Simulation summary

| crystal | symmetry | case | theory | remark | result |
|---|---|---|---|---|---|
| SrMg6Zn3 | P21/m | - | r²SCAN+rVV10 | - | shear modulus G 24 GPa; E 60 GPa |
| Cu5AgY18Si6S42(10-11) surface | R3 | - | r2SCAN meta-GGA | - | surface energy σ 0.72 J m⁻² |
| Pd5CsAs3 | Cmcm | H_{i} | r2SCAN meta-GGA | - | total magnetic moment of the cell with one extra H atom relative to the pristine cell 0.00 μB |
| sulvanite-type copper tantalum sulfide | - | - | r2SCAN meta-GGA | - | shear modulus G 27 GPa; E 67 GPa |
| Bi2GeS4 | R3m | - | r²SCAN+D4 | - | density 5.88 g/cm3; decomposition energy ΔE_d (compound minus competing phases) 92 meV per atom |
| CdK2SiS4(100) surface | C2 | - | HSE06, as a correction to r²SCAN+rVV10 | the crystal distorts in a learned potential | ionization potential from the HSE06 hybrid functional 6.62 eV; EA (HSE06) 2.79 eV |
| Nb2B(310) surface | I4/mcm | - | r2SCAN meta-GGA | - | surface energy σ 3.03 J m⁻² |
| Ca16AuSi7O32 | Cm | - | HSE06 hybrid DFT | - | calculated band-gap energy 1.91 eV |